First-principles data

crystal, symmetry, case, functional, remark, highest-frequency Γ mode without LO–TO splitting [1/cm]
rhombohedral YNiAuZn, R3m, -, DFT-LDA, without LO-TO splitting, 237
monoclinic KZrNO₅, C2/c, -, DFT (PBEsol), without LO-TO splitting, 913
Co2Si, P-62m, on the lattice of Pd2Si, DFT (PBEsol), without LO-TO splitting, 329
tetragonal CaMg₂Ga₂, I4/mmm, -, DFT (PBEsol), without LO-TO splitting, 269
tetragonal Rb₂NaNbO₄, I-42m, -, r2SCAN meta-GGA, without LO-TO splitting, 807
rhombohedral BaB₂HfO₆, R-3c, -, DFT (PBEsol), without LO-TO splitting, 1248
cubic antiperovskite Mn₃AgN, -, -, DFT (PBEsol), not the ground state; without LO-TO splitting, 566
trigonal Sr₂PbS₃, P-3m1, -, DFT (PBEsol), without LO-TO splitting, 256
orthorhombic TiNi₂, Cmcm, +1% uniaxial deformation along [010], MEAM (force field), doubtful: it relaxed to a cell whose proportions differ from the given one's by over 8%; without LO-TO splitting, 302
orthorhombic ZrTaNb₂N₄, Pmm2, -, DFT (PBEsol), without LO-TO splitting, 664
tetragonal HfAg₂, P4/nmm, at 5 gigapascals, PET-OMat-S (machine-learned potential), without LO-TO splitting, 170
trigonal MgAu₂ZnAl, P3m1, -, PET-MAD-S 1.6 (machine-learned potential), without LO-TO splitting, 312
tetragonal IrPtCu, P4/nmm, -, r2SCAN meta-GGA, without LO-TO splitting, 237
NbV2C2, R-3m, -, r2SCAN meta-GGA, without LO-TO splitting, 621
hexagonal TiPdGe, P-62m, -, SevenNet-0 (machine-learned potential), without LO-TO splitting, 237
Mn2CuSi, P4/mmm, -, PET-OMat-S (machine-learned potential), without LO-TO splitting, 330
Sn3Ge2S10, P-3m1, -, r2SCAN+rVV10, without LO-TO splitting, 381
rhombohedral cadmium hafnate, R-3, lattice parameters set to CaHfO₃ values, r2SCAN meta-GGA, without LO-TO splitting, 638
tetragonal Hf₃Zn₂In, P4/mmm, -, DFT (PBEsol), without LO-TO splitting, 189
Sr4AlGa3O10, Fmm2, -, MACE-MPA-0 (machine-learned potential), without LO-TO splitting, 698
tetragonal BaSrGa₂Ge₂, P4mm, -, DFT (PBEsol), without LO-TO splitting, 175
Sr2ZrTiO6, C2/m, +1.6% biaxial strain in the (001) plane, DFT (PBEsol), without LO-TO splitting, 786
argyrodite Li₆PO₅Br, -, -, r2SCAN+D4, without LO-TO splitting, 1036
hcp ruthenium metal, P6₃/mmc, -, GFN1-xTB (tight binding), without LO-TO splitting, 199
tetragonal TiVGe, I4/mmm, -, PET-OMat-S (machine-learned potential), without LO-TO splitting, 314
trigonal HfZr₂S₂Se₄, P3m1, -, r2SCAN+D3(BJ), without LO-TO splitting, 323
chalcopyrite cadmium tin arsenide, I-42d, "(100) biaxial strain, ε = -1%", DFT (PBEsol), without LO-TO splitting, 225
tetragonal Y₂ZrAs₃, I4/mmm, -, DFT (PBEsol), without LO-TO splitting, 231
C54-titanium disilicide, -, "+2.4% [100] uniaxial strain, lateral dimensions fixed", r2SCAN meta-GGA, without LO-TO splitting, 424
FrCsAt2, P4/mmm, +1.6% biaxial strain in the (001) plane, DFT (PBEsol), without LO-TO splitting, 50
tetragonal LaRu₂SiAs, I4mm, "(001) biaxial strain, ε = -0.5%", PET-MAD-S 1.6 (machine-learned potential), without LO-TO splitting, 333
rhombohedral zinc indate, R3m, -, SevenNet-l3i5+D3(BJ) (machine-learned potential), without LO-TO splitting, 605